DFT results

## S at the coincidence interface of Rh(111) with Ta-terminated WC-type TaN(0001), one solute atom per 1.00 nm², matched at 16:13 surface cells, rotated by 13.9°, TaN strained by 1.5% and 1.5%
DFT (PBEsol) results
remark: not checked against measurements; an idealized interface, with no sites tried inside the TaN
energy change on moving the solute from a substitutional site in bulk Rh to the most stable segregation site: -0.75 eV

## monoclinic HfO2 in P2_1/c, lanthanum-on-hafnium substitution, total magnetic moment 3 μB for q = +2 and 2 μB for q = +1
DD-r²SCAN results
remark: the same atoms are lower as another defect; the host also self-traps holes; from an extrapolated curve; such barriers missed their lab check, and real ones can be far lower
Eb,p (classical, CC diagram, q = +1 before capture): 0.04 eV
Marcus hole-capture barrier, q = +1: 0.06 eV

## Mo/GaN(10-10) (single adatom, bare surface)
r²SCAN+rVV10 results
remark: the adatom is metastable, as it's lower once it enters or rearranges the surface
nearest-neighbour distance to N at the preferred adsorption site: 2.05 Å
zad − z_top(clean) at the lowest-energy site: 1.39 Å
Bader charge at the lowest-energy site: 0.85 e
absolute Hirshfeld spin moment of the adatom at its most stable site: 2.38 μ_B

## a-HfO2 on a-SiO2 (model 2), O atom (bonded to 1 Si at 1.61 Å and 1 Hf at 1.95 Å with an angle of 145°; 0.7 Å into the amorphous HfO2 from the interface) in a stack
r²SCAN ΔSCF on HSE06 geometries results
remark: atoms' shifts narrowly missed their lab check; one small model of the interface
O 1s binding energy shift relative to the average inside the amorphous HfO2: -0.15 eV

## dissociation of surface-bound cyclo[CH2CH2CH2CH2CH2CH] into cyclo[CH2CH2CH2CH2CHCH]* and H* on RuAl(100) terminated by Al
rev-vdW-DF2 results
remark: this method missed its lab check
activation energy from the adsorbed reactant: 1.16 eV

## amorphous SiO2 with 4.1 OH per nm², reaction O-H* + HfI4 → O-HfI3* + HI at a full inhibitor layer of acetic acid (bound by AcOH + OH* → C2H3O2* + H2O; 3.4 per nm²), 1.45 nm² cell
r²SCAN+rVV10 results
remark: not checked against measurements; a higher saddle may lie on the way; an unconfirmed saddle; one patch of a glass that a learned potential made; the slab has a lower form
transition-state energy relative to the separated reactants: -0.82 eV
energy barrier with respect to the adsorbed state: 0.69 eV
transition-state energy difference between the inhibited and uninhibited surfaces (inhibited − uninhibited, each at its best site): -0.01 eV

## Al3Sc in Pm-3m, B trapped at a vacancy of Al
DFT (r2SCAN) results
remark: not checked against measurements
log10 of the vacancy concentration per host atom required to trap 50% of the B at 100 °C: -12.4
log10 of the vacancy concentration per host atom required to trap 50% of the B at 400 °C: -7.6
log10 of the vacancy concentration per host atom required to trap 50% of the B at 800 °C: -5.3

## AlMe3 adsorbed on GaAs(100)-(2×2), ending in As-S pairs, non-dissociative adsorption, θ = 0.78 nm⁻²
ωB97M-V//r²SCAN+rVV10 results
remark: not checked against measurements; at best metastable, as a reacted form is lower in r2SCAN+rVV10
adsorption energy referenced to ½ (AlMe3)2: -0.54 eV

## isolated system of one neutral neon atom and one neutral arsenic atom, lowest state found, E_int/Vnn, with Vnn the nuclear repulsion energy
scalar-relativistic r²SCAN results
remark: not checked against measurements
screening function of the repulsive pair potential at 2.8 Å: 7.27e-05
screening function of the repulsive pair potential at 3 Å: 3.55e-05
screening function of the repulsive pair potential at 3.25 Å: 1.19e-05

## amorphous InGaZnO4, O atom (bonded to 2 In, 1 Ga and 1 Zn; 3.62 Å from the defect) at interstitial H (charge -1; as a hydroxyl; nearest metals Zn at 2.4 Å, Ga at 2.5 Å, Ga at 2.7 Å, Zn at 2.9 Å and Zn at 2.9 Å)
LAK on r²SCAN geometries results
remark: such values missed their lab check; a learned potential made the glass; it may ionize in a larger cell; metals trap two of the electrons, and in HSE06 such forms are almost never as stable as charge +1
C_Q (e²qQ/h) of ¹⁷O: 3.28 MHz

## gaseous AlF(C2H5)2
ωB97M-V//r²SCAN+rVV10 results
remark: only r2SCAN+rVV10 has a lab check's verdict
dimerization energy per dimer, negative if bound: -1.96 eV

## free-standing (111) slab of polar orthorhombic (Pca21) ZrO2 with 3 cation layers, polar along c, each face carrying 4 H2O per 46 Å² surface cell
r²SCAN+rVV10 results
remark: not checked against measurements
mean bond distance from O to its 2 nearest-neighbor cations at the surface the polarization points away from: 2.03 Å
Bader charge averaged over O atoms bound to 2 cations on the face with negative polarization charge: -1.29 e
mean bond distance from O to its 3 nearest-neighbor cations at the surface the polarization points away from: 2.13 Å
Bader charge averaged over O atoms bound to 3 cations on the face with negative polarization charge: -1.32 e
mean bond distance from O to its 4 nearest-neighbor cations at the surface the polarization points away from: 2.20 Å
Bader charge averaged over O atoms bound to 4 cations on the face with negative polarization charge: -1.34 e

## polar orthorhombic (Pca21) Hf0.5Zr0.5O2 with La on 12.5% of the cation sites, Ti on 6.25% of the cation sites and compensating vacancies on 3.12% of the O sites, stress-free, one quasi-random Hf13Zr13La4Ti2O62 cell, uniform polarization reversal with the polar and spacer layers swapping roles
DFT (r2SCAN) results
remark: the same calculation in r2SCAN+rVV10 missed its lab check; real films switch at far lower fields
forward intrinsic coercive field (maximum-slope estimate from the switching path): 12.2 MV/cm
Ec,int from the path's maximum slope, backward direction: 1.8 MV/cm

## potassium interstitial in amorphous Na2Si2O5, total charge +1, sample mean over the set of cells
DFT (r2SCAN) results
remark: a learned potential made the glass
Bader charge of K at the start of migration: 0.87 e
N↑ − N↓ in the initial state of migration: 0 μ_B
minimum K–neighbour separation at the beginning of the migration path: 2.67 Å
distortion energy of the amorphous matrix in the initial state of migration: 1.17 eV

## gaseous VOBr2, name: dibromooxovanadium
ωB97X-D3(BJ) results
zero-point energy correction: 0.138 eV

## the gas-phase reaction Hf(CH3O)(MeCp)2(CH3) + cyclo[NHSiH2NHSiH2] → Hf(cyclo[NSiH2NHSiH2])(CH3O)(MeCp)2 + CH4, second reactant: a molecular model of a silazane ring of two Si; surface modeled: silicon nitride
PW6B95-D3(BJ)//ωB97X-D3(BJ) results
remark: not checked against measurements; a structure keeps a stray imaginary mode
activation enthalpy ΔH‡ at 298 K for the singlet pathway from isolated reactants: 51.9 kJ/mol

## amorphous In-Ga-Zn oxide (In:Ga:Zn = 3:1:2), In atom (bonded to 6 O; 3.67 Å from the defect) at an O vacancy holding one H (charge -1; as H on metal; the missing O was bonded to 2 In, 1 Ga and 1 Zn; nearest metals Ga at 1.9 Å, Zn at 1.9 Å, In at 2.1 Å, In at 2.3 Å and In at 3.7 Å)
HSE06 on r²SCAN geometries results
remark: such values missed their lab check, which had only other elements; a learned potential made the glass; metals trap two of the electrons, and in HSE06 such forms are almost never as stable as charge +1
¹¹⁵In quadrupolar coupling constant C_Q: 133 MHz

## the reaction MoO2(acac)2* + H* → MoO2(acac)* + Hacac* on Mo(110) precovered with 9.1 H per nm², 1.75 nm² cell, Hacac: acetylacetone (enol), acac: acetylacetonate
r²SCAN+rVV10//rev-vdW-DF2 results
remark: the same calculation in rev-vdW-DF2 missed its lab check on clean surfaces' barriers; the barrier may be too high, as the path starts above the reactants' lowest state; the barrier may be too low, as DFT didn't follow the whole path; a lower path may have been missed; DFT didn't follow the whole path
activation energy relative to the separately adsorbed reactants: 2.30 eV

## hydrogenated a-SiCN containing 39 atom % H (Si36N22C28H54 supercell), reaction Si-C + NH3 → Si-NH2 + H-C of one molecule with one Si-C bond, one site picked for a low-lying TS, d(Si–C) = 1.96 Å, attacked Si bound to 1 N + 3 C, leaving C to 1 H + 3 Si, ∠Si–C–X = 102°, 111°, 121°
PBE0-D3(BJ) on r²SCAN+rVV10 geometries results
remark: not checked against measurements; the glass is a bond-switching model
pre-reactive complex energy relative to the separated reactants (free molecule and empty glass): -0.36 eV

## beta-Si3N4, interstitial tantalum atom, charge +1, spin 1, about S6 symmetry, nucleus: N with 3 Si at 1.73 to 1.74 Å, 3.29 Å from the atom with the most spin, mean of 6 alike
hybrid DFT (HSE06) results
smallest-magnitude principal value of the ¹⁴N hyperfine tensor: 1.43 MHz
intermediate-magnitude principal value of the ¹⁴N hyperfine tensor: 1.44 MHz
largest-magnitude principal component of the nitrogen-14 hyperfine interaction: 2.85 MHz
core-polarization contribution to the ¹⁴N isotropic hyperfine coupling constant: -0.30 MHz

## RhCp(CO)2 adsorbed on Rh(111) precovered with 5.7 CO per nm², cell cross-section 1.57 nm^2
RPBE//rev-vdW-DF2 results
remark: the same calculation in rev-vdW-DF2 missed its lab check on clean surfaces
surface binding energy of the adsorbate, Eb (negative if bound): -1.11 eV

## rhombohedral LiNbO3 in R3c, zirconium-on-lithium substitution
DFT (r2SCAN) results
remark: the spin is unsure
no. of unpaired e⁻ (charge +3): 0.0
no. of unpaired e⁻ (charge +2): 1

## Al(hfac) adsorbed on Ir(111), hfac: hexafluoroacetylacetonate
rev-vdW-DF2 results
Bader charge on the adsorbate (net): 0.61 e
work-function difference between the surface with and without the adsorbate, one adsorbate per 1.61 nm²: -0.12 eV
highest unscaled harmonic adsorbate frequency ω_max: 3043 cm-1

## conversion of adsorbed CH3CH2CO and adsorbed oxygen into adsorbed CH3CHCO and adsorbed OH on Co(0001)
optB88-vdW//rev-vdW-DF2 results
remark: not checked against measurements
ΔE_rxn (species adsorbed separately): 0.43 eV

## amorphous In-Ga-Zn oxide (In:Ga:Zn = 1:1:2), O atom (neighbours Ga at 1.84 Å (which has 5 O), Zn at 1.96 Å (4 O), In at 2.09 Å (6 O)), defect-free, quenched sample 1, 1 eV broadening, energy scale calibrated to ZnO's measured peak
r²SCAN with a full core hole results
remark: such values missed their lab check; a learned potential made the glass
O K-edge XANES onset energy at σ = 0.25 Mb: 532.32 eV
O K-edge XAS intensity-weighted average energy (IWAE, 528–548 eV): 538.24 eV
1st peak energy in O K-XANES (of 2 peaks): 534.4 eV
O K-edge XAS peak position (peak 2 of 2): 537.9 eV

## V_O with added H near the a-HfO2/a-InGa3Zn2O8 interface, a-HfO2 side of interface 1, d = 5.8 Å
TASK results
remark: one site in one model; shallow levels aren't counted; the passivant doesn't stay bonded at the defect
lowest-formation-energy charge state with the Fermi level at the valence band edge of amorphous InGa3Zn2O8: 3 e
stable charge state at the CBM of amorphous InGa3Zn2O8: 1 e

## a-AlN, reaction Al-N + NH3 → Al-NH2 + H-N of one molecule with one Al-N bond, one typical site with d(Al–N) = 1.9 Å, CN(attacked Al) = 4 N, CN(leaving N) = 4 Al, ∠Al–N–Al = 112°, 116° and 121° to this bond
r²SCAN+rVV10 results
remark: this method missed its lab check on reaction energies; a learned potential made the glass; other bonds change too; the search is unsure in glasses with a metal; the attacked bond doesn't fully break
product-state energy with the free molecule plus empty glass as the zero of energy (negative = more stable): 1.76 eV

## corundum (Al2O3), pair made of a carbon-on-oxygen substitution and a carbon-on-oxygen substitution, charge -2, atom: C with 4 Al at 1.89 to 2.05 Å and 1 C at 1.90 Å, part of the defect
HSE06 ΔSCF on r²SCAN geometries results
remark: such values missed their lab check
ΔEB(C 1s) relative to C_Al (q = +1): -12.13 eV

## the reaction Cu(hfac)2* + H* → Cu(hfac)* + Hhfac* on Al-terminated θ-CuAl2(001), Hhfac: hexafluoroacetylacetone (enol), hfac: hexafluoroacetylacetonate
harmonic transition-state theory on RPBE//rev-vdW-DF2 results
common logarithm of the rate constant of the forward reaction in s⁻¹ per site, at 200 °C and unit coverages: -0.4
common logarithm of the rate constant of the forward reaction in s⁻¹ per site, at 300 °C and unit coverages: 1.8
common logarithm of the rate constant of the forward reaction in s⁻¹ per site, at 400 °C and unit coverages: 3.4
log₁₀(k_−1/s⁻¹), reverse step, per site with θ = 1 for each reacting adsorbate, T = 300 °C: -0.5

## O_i defect in amorphous In-Ga-Zn oxide, cation ratio In:Ga:Zn = 3:1:1, peroxide configuration when the defect charge is 0, one O coordinated by two In (2.23, 2.26 Å), the other by In (2.08 Å) and Ga (2.14 Å)
DFT (r2SCAN) results
remark: a learned potential made the glass; not checked against measurements, and a related check on crystals missed; the RPA puts such levels lower in energy; one site in one model
transition level (2−/0) below Ec: 0.07 eV

## Si(100)-(2×1):H with one H per dimer atom, reaction Mo(NMe2)4 → Mo(NMe2)3* + NMe2* (opening one of the surface's Si-Si bonds; Mo(NMe2)4 = tetrakis(dimethylamido)molybdenum), simulation cell cross-section 1.18 nm²
r²SCAN+rVV10 results
remark: a structure isn't fully relaxed; an unconfirmed saddle
minimum possible magnitude of the transition state's imaginary frequency: 34 cm-1

## intermediate in the aqueous cleavage of the Si-Si bond of Si(GeH3)(SiH3)(OH)-SiH3 (a cluster model of SiGe) by water, 3 further explicit waters, in pure water, direct path with no adduct; at this point: with the bond broken and a new group on the center
B3LYP-D4/C-PCM results
Si-Si bond distance (bond to the leaving group): 4.058 Å